Calculations on AlK₂H₅ (space group P4/mmm, tetragonal) with evGW@r2SCAN yield a calculated band gap of 5.69 eV.
With DD-PBE0, we obtain for NbGaO₄ (space group C2/m, monoclinic) (+1.5% equibiaxial strain in (001)) a calculated band gap of 5.71 eV.